First-principles data

Crystal & Space group & System & measured & Method & Remark & Result \\
\hline
hexagonal ordered GaTe₀.₅Se₀.₅ & P-6m2 & -2% biaxial strain in the (0001) plane & - & PBE+D3(BJ) & - & average volume per atom 27 Å^3/atom \\
rutile GeO₂ & - & - & band gap 4.6 eV (rutile) & r2SCAN+rVV10 & - & calculated band gap Eg 1.8 eV \\
monoclinic CoRu₃Ge₂Si₂ & Pm & - & - & MACE-MPA-0 (machine-learned potential) & without LO-TO splitting & maximum zone-center phonon frequency (no LO-TO splitting) 339 1/cm \\
orthorhombic GeBi₂Se₂Te₂ & Imm2 & - & - & DFT (PBEsol) & - & formation energy from the elements -0.1 eV per atom \\
monoclinic InTaS₂Se₂ & Pm & - & - & PET-MAD-S 1.6+D3(BJ) (machine-learned potential) & - & lowest optical phonon frequency at Γ (imaginary shown as negative) -60.49 1/cm \\
rock-salt YBi & Fm-3m & - & - & DFT (PBE) & - & density of electronic states g(E) within roughly 0.2 eV on either side of the Fermi level 0.150 states/eV per atom; mean Fermi velocity ⟨vF⟩ 6.935 10⁵ m/s; Voigt–Reuss–Hill shear modulus 31.03 GPa; E_VRH 78.22 GPa; stiffness matrix element C11 129.4 GPa; stiffness matrix element C12 16.90 GPa \\
rhombohedral ordered PbSe₀.₅Te₀.₅ & R-3m & +1% biaxial strain in the (0001) plane, other dimensions held & - & DFT (PBE) & - & lowest optical phonon frequency at Γ (imaginary shown as negative) -28.21 1/cm \\
trigonal Hg₃S₂Te & P3m1 & - & - & Stillinger-Weber (force field) & - & Voigt–Reuss–Hill shear modulus 17.57 GPa; E_VRH 47.69 GPa; stiffness matrix element C11 77.12 GPa; stiffness matrix element C12 43.32 GPa; stiffness matrix element C13 43.00 GPa; stiffness matrix element C33 90.27 GPa \\